Compound, Symmetry, Case, Method, Remark, Total energy with respect to the P6̄2m configuration with 50% unlike-atom pairs [meV atom⁻¹]
Zr₆GeSb₂, P6̄2m, "42% unlike-species pairs, P6̄2m ordering", r2SCAN meta-GGA, doubtful: a label or description may not fit the structure that was computed, 80.64
Zr3Ru3Si2Ge, P-6, -, HSE06 hybrid DFT, doubtful: it includes the strain energy of another functional's geometry, -55.96